Simulation summary

compound  symmetry  system  theory  remark  result
wurtzite InN  P6_3mc  B-for-In substitution (B_In), charge +1, 1 unpaired electron, B relaxed off the site, no free-carrier scattering, 1e20 defects/cm³  HSE06 (partly with r2SCAN force constants) + T-matrix and Boltzmann transport  the same calculation in r2SCAN missed its lab check on dopants that give free carriers; the defect's scattering is probably a little low; leaves out scattering by the defect's spin or reorientation; from a small supercell, whose images affect the defect strongly  in-plane (⊥ c) lattice thermal conductivity at room temperature 48.0 W m⁻¹ K⁻¹; lattice thermal conductivity along the c axis at room temperature 54.3 W m⁻¹ K⁻¹
wurtzite OZn  P6_3mc  C-for-O substitution (C_O), charge +3, 1 unpaired electron, C relaxed off the site, like an interstitial beside a vacancy, no free-carrier scattering, 1e20 defects/cm³, averaged over directions  HSE06 (partly with r2SCAN force constants) + T-matrix and Boltzmann transport  the same calculation in r2SCAN missed its lab check on dopants that give free carriers; leaves out scattering by the defect's spin or reorientation; rough, as an atom is too loosely held to be harmonic  LTC at room temperature with the defect modelled solely by its mass difference ΔM 54.1 W m⁻¹ K⁻¹
4H-SiC  P63mc  Er on Si's site, 4H polytype, quasi-cubic (k) Si site, charge +1, 2 unpaired electrons, no free-carrier scattering, 1e20 defects/cm³, averaged over directions  PBEsol (partly with r2SCAN force constants) + T-matrix and Boltzmann transport  the same calculation in r2SCAN missed its lab check on dopants that give free carriers; leaves out scattering by the defect's spin or reorientation; rough, as its electronic state depends on the k-points; sensitive to a small gap between the defect's levels  LTC at room temperature with the defect modelled solely by its mass difference ΔM 140 W m⁻¹ K⁻¹
zinc-blende BP  F-43m  La-for-B substitution (La_B), charge +1, 1 unpaired electron, La relaxed off the site, no free-carrier scattering, 1e20 defects/cm³  HSE06 (partly with r2SCAN force constants) + T-matrix and Boltzmann transport  the same calculation in r2SCAN missed its lab check on dopants that give free carriers; leaves out scattering by the defect's spin or reorientation; rough, as its electronic state depends on the k-points  phonon thermal conductivity k_ph at room temperature for a Casimir length of 20 nm 24.2 W m⁻¹ K⁻¹; phonon thermal conductivity k_ph at room temperature for a Casimir length of 100 nm 47.2 W m⁻¹ K⁻¹; phonon thermal conductivity k_ph at room temperature for a Casimir length of 1000 nm 66.5 W m⁻¹ K⁻¹
rhombohedral GaInO4Zn  R3m  Br-for-O substitution (Br_O), ordered model, (1 Ga + 3 Zn)-coordinated O site, charge +1, no free-carrier scattering, 1e20 defects/cm³  r2SCAN + T-matrix and Boltzmann transport  this method missed its lab check on dopants that give free carriers; the defect's scattering is probably a little low; the real, disordered material conducts heat much less well  in-plane (⊥ c) lattice thermal conductivity at room temperature 20.3 W m⁻¹ K⁻¹; lattice thermal conductivity along the c axis at room temperature 14.5 W m⁻¹ K⁻¹
wurtzite GaN  P63mc  Cu on Ga's site, neutral, 2 unpaired electrons, averaged over directions  r2SCAN + T-matrix and Boltzmann transport  this method missed its lab check; leaves out scattering by the defect's spin or reorientation; rough, as its electronic state depends on the k-points  k_L (300 K, defect conc. 1e17 cm⁻³) 240 W m⁻¹ K⁻¹; lattice thermal conductivity at room temperature for a defect concentration of 1 × 10¹⁸ cm⁻³ 237 W m⁻¹ K⁻¹; lattice thermal conductivity at room temperature for a defect concentration of 1 × 10¹⁹ cm⁻³ 211 W m⁻¹ K⁻¹; lattice heat conductivity for 1 × 10²⁰ defects per cubic centimetre at room temperature 117 W m⁻¹ K⁻¹
bixbyite In2O3  Ia-3  Ba-for-In substitution (Ba_In), S6-symmetric In site, charge -1, no free-carrier scattering  r2SCAN + T-matrix and Boltzmann transport  this method missed its lab check on dopants that give free carriers; the defect's scattering is probably a little low  k_L (300 K, defect conc. 1e17 cm⁻³) 13.4 W m⁻¹ K⁻¹; lattice thermal conductivity at room temperature for a defect concentration of 1 × 10¹⁸ cm⁻³ 13.4 W m⁻¹ K⁻¹; lattice thermal conductivity at room temperature for a defect concentration of 1 × 10¹⁹ cm⁻³ 12.8 W m⁻¹ K⁻¹; lattice heat conductivity for 1 × 10²⁰ defects per cubic centimetre at room temperature 10.0 W m⁻¹ K⁻¹; phonon thermal conductivity at room temperature and a defect density of 1 × 10²¹ cm⁻³ 5.45 W m⁻¹ K⁻¹
beta-Ga2O3  -  Si-for-O substitution (Si_O), threefold (two tetrahedral Ga neighbors) O site, neutral, Si relaxed off the site, 1e20 defects/cm³, averaged over directions  r2SCAN + T-matrix and Boltzmann transport  this method missed its lab check  LTC at room temperature with the defect modelled solely by its mass difference ΔM 18.6 W m⁻¹ K⁻¹; lattice thermal conductivity at room temperature with defect scattering from force-constant changes only 14.7 W m⁻¹ K⁻¹
monoclinic O2Zr  P2_1/c  C-for-O substitution (C_O), threefold O site, charge -2, no free-carrier scattering, 1e20 defects/cm³, averaged over directions  HSE06 (partly with r2SCAN force constants) + T-matrix and Boltzmann transport  the same calculation in r2SCAN missed its lab check on dopants that give free carriers; the defect's scattering is probably a little low; the host's anharmonic force constants fit less well than usual  lattice thermal conductivity at room temperature with defect scattering from force-constant changes only 9.08 W m⁻¹ K⁻¹
zinc-blende AlSb  -  Hf-for-Al substitution (Hf_Al), charge +1, no free-carrier scattering, 1e20 defects/cm³  PBEsol (partly with r2SCAN force constants) + T-matrix and Boltzmann transport  the same calculation in r2SCAN missed its lab check on dopants that give free carriers; the defect's scattering is probably a little low  lattice thermal conductivity at room temperature with defect scattering from force-constant changes only 18.9 W m⁻¹ K⁻¹
β-Si3N4  P63/m  H on N's site, 2c (on the threefold axis) N site, charge -2, H relaxed off the site, like an interstitial beside a vacancy, no free-carrier scattering, averaged over directions  r2SCAN + T-matrix and Boltzmann transport  this method missed its lab check on dopants that give free carriers; the defect's scattering is probably a little low; this method makes the pure crystal's conductivity far too high  k_L (300 K, defect conc. 1e17 cm⁻³) 205 W m⁻¹ K⁻¹; lattice thermal conductivity at room temperature for a defect concentration of 1 × 10¹⁸ cm⁻³ 201 W m⁻¹ K⁻¹; lattice thermal conductivity at room temperature for a defect concentration of 1 × 10¹⁹ cm⁻³ 177 W m⁻¹ K⁻¹; lattice heat conductivity for 1 × 10²⁰ defects per cubic centimetre at room temperature 97.8 W m⁻¹ K⁻¹; phonon thermal conductivity at room temperature and a defect density of 1 × 10²¹ cm⁻³ 35.2 W m⁻¹ K⁻¹
cubic AsB  -  Ti-for-B substitution (Ti_B), charge -1, 2 unpaired electrons, Ti relaxed off the site, like an interstitial beside a vacancy, no free-carrier scattering  r2SCAN + T-matrix and Boltzmann transport  this method missed its lab check on dopants that give free carriers; leaves out scattering by the defect's spin or reorientation  k_L (300 K, defect conc. 1e17 cm⁻³) 1380 W m⁻¹ K⁻¹; lattice thermal conductivity at room temperature for a defect concentration of 1 × 10¹⁸ cm⁻³ 946 W m⁻¹ K⁻¹; lattice thermal conductivity at room temperature for a defect concentration of 1 × 10¹⁹ cm⁻³ 298 W m⁻¹ K⁻¹; lattice heat conductivity for 1 × 10²⁰ defects per cubic centimetre at room temperature 92.9 W m⁻¹ K⁻¹; phonon thermal conductivity at room temperature and a defect density of 1 × 10²¹ cm⁻³ 40.0 W m⁻¹ K⁻¹